When the gas-phase dissociative electron attachment e⁻ + Zr(NH2)(NMe2)2 → Zr(NH2)(NMe2) + NMe2⁻ is calculated with PBE0-D3(BJ)//ωB97X-D3(BJ) (remark: not checked against measurements; a ground state's spin is unsure), the reaction threshold energy from thermochemistry at 0 K is 3.51 eV.
We ran rev-vdW-DF2//r²SCAN+rVV10 on the reaction Hf(NMe2)4 → Hf(NMe2)3* + NMe2* (Hf(NMe2)4 = tetrakis(dimethylamido)hafnium) at a full inhibitor layer of 1,3-dimethylimidazol-2-ylidene (bound by IMe → C5H7N2* + ½ H2; 3.4 per nm²), less one molecule per cell, on Cu (111), bare (1.48 nm² cell) (remark: not checked against measurements; the inhibitors move aside, over an unknown barrier) and found that its apparent activation energy relative to the separated reactants is 1.84 eV, its activation energy Ea referenced to the adsorbed state is 2.68 eV and its reaction energy to the adsorbed products, relative to the separated reactants is 1.60 eV.
When the post-reaction complex for the gas-phase ligand metathesis HfF₄ + AlH₃ → HfHF₃ + AlH₂F (singlet) is calculated with ωB97X-D3(BJ), the Hf-F internuclear distance for the bond broken in going from reactants to products is 2.14 Å, the hafnium-fluorine bond order from Mayer analysis for the bond that the reaction breaks is 0.43, the Al-H internuclear distance for the bond broken in going from reactants to products is 4.04 Å, the aluminum-hydrogen bond order from Mayer analysis for the bond that the reaction breaks is 0.00, the Hf–H separation for the bond created by the reaction is 1.83 Å and the Mayer bond order of the new Hf–H bond made by the reaction is 0.99.
When substitutional In at the Ni site 4.0 Å below the Ni/Si-terminated NiSi(111) surface (axes b < a < c) is calculated with BEEF-vdW on rescaled rev-vdW-DF2 geometries (remark: the same calculation in rev-vdW-DF2 missed its lab check on pure metals; metastable, as a structure with a displaced host atom lies over 1 eV lower), the formation energy of substitutional In on the Ni site relative to InH₃(g) − 3/2 H₂(g) and ferromagnetic Ni(s) is 1.55 eV.
We ran r²SCAN+rVV10//rev-vdW-DF2 on an adlayer of atomic Br on Al-terminated Al3Ti(110) (1.4 nm² cell) (remark: not checked against measurements) and found that its E_f per adsorbate at 0.7 nm⁻² (average, referenced to Br₂(g)) is -2.12 eV, its E_f per adsorbate at 2.9 nm⁻² (average, referenced to Br₂(g)) is -2.14 eV and its E_f per adsorbate at 4.3 nm⁻² (average, referenced to Br₂(g)) is -2.14 eV.
When Sc(CH3NC(CH3)NCH2) adsorbed on Al/Sc-terminated Al3Sc(111) precovered with 12.1 N per nm² (1.16 nm² cell) is calculated with rev-vdW-DF2 (remark: this method missed its lab check on clean surfaces; the surface itself rearranges; the layer rearranges into a lower form than its reference; the layer has a lower arrangement that the search missed; may include a further rebuilding of the surface), the formation energy taking Sc(s), CH₄(g), NH₃(g) and H₂(g) as the reference states is -0.19 eV.
We ran PBE0-D3(BJ)//ωB97X-D3(BJ) on the gas-phase dissociative ionization e⁻ + SiHFCl2 → SiHFCl + Cl⁺ + 2 e⁻ (remark: not checked against measurements) and found that its reaction threshold energy from thermochemistry at 0 K is 17.73 eV.
We ran HSE06 on r²SCAN geometries on an O atom (neighbours Ga at 1.82 Å (which has 5 O), Ga at 1.92 Å (4 O), Zn at 1.97 Å (4 O); 2.48 Å from the defect) at interstitial H (charge -1; as H on metal; nearest metals Ga at 1.6 Å, In at 2.0 Å, Ga at 2.9 Å, Ga at 3.1 Å and Ga at 3.1 Å) in reduced-density amorphous InGaZnO₄ (ρ = 5.24 g cm⁻³) (remark: such values missed their lab check; a learned potential made the glass; usually not the lowest form at this charge; the sign means little, as η is near 1) and found that its ¹⁷O NMR quadrupolar coupling parameter C_Q is 5.53 MHz and its quadrupolar asymmetry parameter ηQ is 0.92.
When the reaction [C2H3O2]* + HfCl4 → Cl* + [C2H3O2]HfCl3 at a full inhibitor layer of acetic acid (bound by AcOH + OH* → C2H3O2* + H2O; 3.4 per nm²), less one molecule per cell, on amorphous SiO₂ surface bearing 4.1 OH groups per nm² (1.45 nm² cell, gas at 10 Pa) is calculated with transition-state theory on optB88-vdW//r²SCAN+rVV10 (remark: not checked against measurements; one patch of a glass that a learned potential made; the slab has a lower form; with estimated vibrations), the log10 of the site-normalized net reaction rate in s⁻¹ at 150 °C, with competing channels neglected is -3.8, the log10 of the site-normalized net reaction rate in s⁻¹ at 250 °C, with competing channels neglected is -2.1 and the log10 of the site-normalized net reaction rate in s⁻¹ at 350 °C, with competing channels neglected is -1.9.
When polar o-Hf₀.₅Zr₀.₅O₂ with 6.25% of the cations replaced by Si ((111) film at -2% biaxial strain, one quasi-random Hf15Zr15Si2O64 cell, single domain, axis 1 the long one and 3 along the polarization as counted from fluorite) is calculated with DFT-LDA (remark: not checked against measurements), the elastic stiffness coefficient c11 (Voigt notation) is 381 GPa, the elastic stiffness coefficient c22 (Voigt notation) is 404 GPa, the elastic stiffness coefficient c33 (Voigt notation) is 391 GPa, the elastic stiffness coefficient c23 (Voigt notation) is 150 GPa, the elastic stiffness coefficient c13 (Voigt notation) is 139 GPa and the elastic stiffness coefficient c12 (Voigt notation) is 169 GPa.
When the band of the As-H stretch of AsH2 bonded to Si (the higher in wavenumber of 2 such; one mode per cell) at the reacting site after the step AsH3(g) → AsH2* + H* (at neighbouring atoms of two dimers in one row (bare Si and bare Ge)) on clean, 2×1-reconstructed (001) face of silicon (2.4 nm² cell) is calculated with r²SCAN+rVV10 (remark: the product may have lower forms), the average interatomic distance in the bonds that stretch is 1.523 Å and the Cartesian spring constant between the bonded atoms along the internuclear axis is 16.5 eV/Å².
We ran r2SCAN meta-GGA on hydrogen interstitial (H_i) in amorphous Ga-Zn oxide with Ga:Zn = 2:1 (charge -1, as a hydroxyl whose O is bonded to Ga at 2.00 Å, Ga at 2.03 Å, with the next O 2.35 Å from H) (remark: a learned potential made the glass; this method's wavenumbers just missed their lab check) and found that its harmonic O-H stretching frequency is 3724 cm^-1, its length of the O–H bond is 0.967 Å and its H Bader charge is 0.57 e.
We ran PBE0-D3(BJ)//ωB97X-D3(BJ) on the gas-phase dissociative ionization e⁻ + MoCpH(CO)2 → MoH(CO)2⁺ + Cp + 2 e⁻ (remark: not checked against measurements; a ground state's spin is unsure) and found that its reaction threshold energy from thermochemistry at 0 K is 11.75 eV.
We ran r²SCAN+rVV10 on a free-standing (110) film of 8 cation layers cut from polar orthorhombic (Pca21) HfO2 (polar axis c, with 3 H2O taken up on each face per 36 Å² cell) (remark: not checked against measurements) and found that its excess energy over the bulk monoclinic (P21/c) polymorph and free H₂O molecules at 0 K is -46.1 meV per cation and its polymorph energy of the bulk from which the slab was cut, measured from the monoclinic (P21/c) bulk is 44.8 meV per cation.
We ran PBE0-D3(BJ) on gaseous InCl2Br and found that its r(In-Cl) between the central atom and the ligand is 2.298 Å, its r(In-Br) between the central atom and the ligand is 2.428 Å, its intrinsic atomic orbital charge on the central In is 0.96 e and its net Bader charge on the In center is 1.56 e.
When Al in place of Cu at the Σ = 5 (310) symmetric tilt grain boundary (tilt axis [001]) in θ-CuAl₂ (one antisite atom per 0.91 nm²) is calculated with RPBE (remark: not checked against measurements), the Rice-Wang strengthening energy per antisite atom (positive = strengthening, negative = embrittling), antisite atom at its most stable site on either fracture surface is -0.73 eV.
We ran PBEsol ΔSCF on r²SCAN+rVV10 geometries on a C atom (bonded to 3 H and O) of intact adsorbed SiMe3(OMe) on bare (111)-oriented rhodium surface (coverage 1.01 per nm²) (remark: not checked against measurements) and found that its core-level C 1s binding-energy shift (relative to C bonded to 3 H and O in gaseous SiMe3(OMe), after adding the adsorbate-free surface's work function) is -1.02 eV.
When the Br⁻ + IrCl₂Br⁺ ion-pair channel of gas-phase IrCl₂Br₂ under electron impact is calculated with B2GP-PLYP-D3(BJ)//ωB97X-D3(BJ) (remark: not checked against measurements; a ground state's spin is unsure), the reaction threshold energy from thermochemistry at 0 K is 7.95 eV.
When layered hexagonal (held flat) GaN with Yb on 33.3% of the cation sites (stress-free, one quasi-random Ga32Yb16N48 cell) is calculated with DFT-LDA (remark: not checked against measurements), the lattice parameter a is 3.490 Å and the c-axis lattice parameter is 4.645 Å.
We ran unimolecular rate theory on CCSD(T)//PBE0-D3(BJ) on gaseous CH3CH2CHCH2 (10 Pa in 100 Pa of N2) (remark: the same calculation in ωB97M-V missed its lab check on main-group rates; faster routes may be missing; the program warned about an electronic state) and found that its common logarithm of the upper bound to the total one-step unimolecular thermal decomposition rate in s⁻¹ at 100 °C is -25.3, its common logarithm of the upper bound to the total one-step unimolecular thermal decomposition rate in s⁻¹ at 200 °C is -16.0, its common logarithm of the upper bound to the total one-step unimolecular thermal decomposition rate in s⁻¹ at 300 °C is -10.0, its common logarithm of the upper bound to the total one-step unimolecular thermal decomposition rate in s⁻¹ at 400 °C is -5.8 and its lower-limit temperature for total one-step unimolecular decomposition at 0.01 s⁻¹ is 530 °C.
We ran PBEsol ΔSCF on r²SCAN+rVV10 geometries on a surface N atom (bonded to 2 H and Si, and to Hf of the adsorbate; 0.1 Å above the adsorbate-free surface's top heavy atom) beside the adsorbed product of the step N-Hf(NEtMe)3* + NH3 → N-Hf(NH2)(NEtMe)2* + HNEtMe (earlier: Hf(NEtMe)4 binds at N-H and loses NEtMe as HNEtMe) on (0001)-oriented β-Si₃N₄ with surface concentrations of 6.0 × 10¹⁴ NH₂/cm² and 6.0 × 10¹⁴ NH/cm² (coverage 0.67 per nm²) (remark: its lab check passed, but had no case like this; the product may have lower forms) and found that its binding energy Eb of the nitrogen 1s level with respect to the vacuum level of the surface without adsorbates (calibrated to one measured line) is 402.58 eV and its N 1s core-level shift with respect to the substrate line is 2.03 eV.
When the etch reaction InF3(s) + 2 CH4(g) → InF(CH3)2(g) + 2 HF(g) of bulk InF3 [R-3c] is calculated with RPBE//r²SCAN+rVV10 (remark: only r2SCAN+rVV10 has a lab check's verdict), the overall reaction energy per removed atom is 3.25 eV.
We ran PBE0-D3(BJ)//ωB97X-D3(BJ) on the gas-phase dissociative ionization e⁻ + Si(iPr)Cl3 → Si(iPr)Cl2⁺ + Cl + 2 e⁻ (remark: not checked against measurements) and found that its reaction threshold energy from thermochemistry at 0 K is 11.83 eV.
We ran rev-vdW-DF2//r²SCAN+rVV10 on ZrCl₄ on clean α-Al₂O₃(0001) (coverage 0.73 per nm², intact) (remark: not checked against measurements) and found that its E_slab+ads − E_slab − E_ads,free is -3.99 eV.
We ran r²SCAN+rVV10 on a parallel bilayer of HfS2 in AbC BcA stacking (sites lettered from the bottom, anions in capitals) and found that its d_int (distance between the layers' facing atomic planes) is 3.158 Å, its rigid-layer shear mode frequency is 10.7 cm^-1 and its ω_LBM (rigid layers) is 29.8 cm^-1.
We ran LAK with a full core hole on r²SCAN geometries on an O atom (neighbours Zn at 2.01 Å (which has 4 O), Zn at 2.03 Å (4 O), In at 2.14 Å (5 O), In at 2.22 Å (5 O)) in a-In–Ga–Zn–O with cation ratio In:Ga:Zn = 1:1:4 (defect-free, quenched sample 1, 1 eV broadening, energy scale calibrated to ZnO's measured peak) (remark: not checked against measurements; a learned potential made the glass) and found that its cross-section at the top of the only O K-edge NEXAFS peak is 1.20 Mb.
When a C atom (in C2H5Zn; bonded to 3 H and C) of reacted ZnEt2 (split into C2H5Zn (on Al) and C2H5 (on Al)) on bare (111)-oriented aluminum surface (coverage 0.91 per nm²) is calculated with r²SCAN on r²SCAN+rVV10 geometries (remark: other products may be lower; a charge-transfer final state, so the main line may lie higher), the C Bader charge (core-hole state, incl. hole charge) is -1.09 e and the ΔN_Bader of the adsorbate (core-hole state minus ground state, overestimates charge transfer) is 0.62.
We ran transition-state theory on r²SCAN+rVV10 with PBEsol's prefactor on an isolated Ru adatom at the B-type step of Ru(0001), triangular microfacet, with every third step-edge site occupied by Ge (remark: this method missed its lab check on barriers; the adatom is metastable, as it's lower once it enters or rearranges the surface; the program warned about an electronic state; functionals disagree on its spin; the slab's magnetism may be an artefact; the added element's arrangement is assumed) and found that its hop frequency per pathway along the bottom of the step at 25 °C is 1.2 s⁻¹, its hop frequency per pathway along the bottom of the step at 100 °C is 320 s⁻¹, its hop frequency per pathway along the bottom of the step at 250 °C is 200000 s⁻¹ and its hop frequency per pathway along the bottom of the step at 400 °C is 6.9e+06 s⁻¹.
When the reaction Hf(NMe2)4 → C8H23HfN4* + H* (by C-H scission; Hf(NMe2)4 = tetrakis(dimethylamido)hafnium) at a full inhibitor layer of 3-hexyne (bound by hexyne → C6H9* + ½ H2; 3.3 per nm²) on Mo (110), bare (1.54 nm² cell, gas at 10 Pa) is calculated with transition-state theory on r²SCAN+rVV10 (remark: not checked against measurements; a product has no bond to the surface, and might desorb; with estimated vibrations), the log10 of the backward rate constant (s⁻¹) at 250 °C is -0.9.
When the lanthanum osmium carbide La₇Os₄C₉ [C2/m] (r2SCAN structure, axes b < c < a) is calculated with r²SCAN + Boltzmann transport with a constant mean free path (remark: this method missed its lab check), the 295 K Hall concentration (unsigned, from the mean Hall coefficient) is 0.659 ×10²² cm⁻³ and the Hall mobility per nm of mean free path at 295 K is 1.53 cm²/(V s).
We ran optB88-vdW//rev-vdW-DF2 on the reaction AlH2(N(CH3)2)* → AlH(N(CH3)2)* + H* on Al-terminated γ-TiAl(110) (remark: this method puts whole depositions too far uphill) and found that its reaction energy E_rxn, non-interacting separate adsorbates is -0.40 eV.
When nitrogen substituting for oxygen in amorphous indium gallium oxide with In:Ga = 2:1 (at an O site originally bonded to In at 2.12 Å, In at 2.15 Å, In at 2.24 Å, In at 2.26 Å) is calculated with HSE06 hybrid DFT (remark: a learned potential made the glass; not checked against measurements, and a related check on crystals missed; the RPA puts such levels lower in energy; one site in one model), the charge-state transition level (1+/1-) under the CBM is 0.35 eV.